{"formula": "gas-phase dissociation SiCpH → SiCp + H", "xc": "r2SCAN-D4//ωB97X-D3(BJ)", "remark": "not checked against measurements", "bond cleavage energy at 0 K [eV]": 2.96}
{"formula": "F2 adsorbed on amorphous SiO2 with 4.1 OH per nm²", "case": "coverage 0.69 per nm², reacted: split into F (on Si) and OHF (with OH from the surface, unbound), 1 F-F bond opened", "xc": "RPBE-D3//r2SCAN+rVV10", "remark": "the same calculation in r2SCAN+rVV10 missed its lab check; one small patch, and a learned potential made the glass; the surface is metastable, as it has a lower form; other products may be lower", "reactive adsorption energy relative to the gas-phase molecule (negative = exothermic) [eV]": -1.87}
{"formula": "breakdown of CCO already adsorbed on rhodium (111) into CO* and adsorbed C", "xc": "RPBE//rev-vdW-DF2", "remark": "not checked against measurements", "ΔE_rxn (species adsorbed separately) [eV]": -0.54}
{"formula": "an O vacancy near the interface of amorphous Al2O3 on amorphous InGa3Zn2O8", "case": "0.3 Å into the amorphous InGa3Zn2O8 from interface 1, total charge +2, reaction: H in the O vacancy + H on a nearby anion → the vacancy + H2", "xc": "r2SCAN", "remark": "one path at one site in one model; only H's modes are counted; not checked against measurements", "zero-point energy correction to the forward activation energy, with hydrogen [eV]": -0.166, "ZPE(TS) − ZPE(initial state), D isotope [eV]": -0.117, "ΔE_ZPE,rev (H) [eV]": -0.017, "ΔE_ZPE,rev (D) [eV]": -0.012, "ZPE correction to ΔE_rxn with ordinary hydrogen (protium) [eV]": -0.149, "ZPE correction to ΔE_rxn with D in place of H [eV]": -0.105}
{"formula": "the gas-phase dissociative electron attachment e⁻ + AlO(OH) → AlO + OH⁻", "xc": "r2SCAN-D4//ωB97X-D3(BJ)", "remark": "not checked against measurements", "thermochemical threshold Eth(0 K) [eV]": 3.00}
{"formula": "wurtzite zinc oxide", "case": "Sn-on-Zn substitution paired with a F-on-O substitution, charge +1, atom: O with 3 Zn at 1.99 to 2.03 Å and 1 Sn at 2.09 Å, 2.1 Å from the defect", "xc": "HSE06 ΔSCF on r2SCAN geometries", "remark": "such values missed their lab check", "O 1s core-level shift relative to the perfect crystal [eV]": 0.62}
{"formula": "hydroxylated monoclinic HfO2(-111), with 2.3 terminal OH and 2.3 bridging OH per nm²", "case": "O atom (in H2HfO2; bonded to H and Hf, and to Hf of the surface) of the adsorbed product of the step O-H* + O-Hf(OH)3* → (O)2Hf(OH)2* + H2O (earlier: HfCl4 binds at O-H and loses Cl as HCl, then H2O replaces the grafted group's Cl with OH, releasing HCl (three times)), coverage 0.76 per nm²", "xc": "HSE06 ΔSCF on r2SCAN+rVV10 geometries", "remark": "not checked against measurements; the product may have lower forms", "O 1s core-level shift with respect to O bound to 2 H atoms in gaseous H₂O [eV]": -2.53}
{"formula": "one Cr atom on free-standing monolayer graphene with three missing atoms forming a trivacancy", "case": "as adsorbed", "xc": "r2SCAN+rVV10", "remark": "this method missed its lab check", "atom-to-midplane distance of the sheet [angstrom]": 0.00}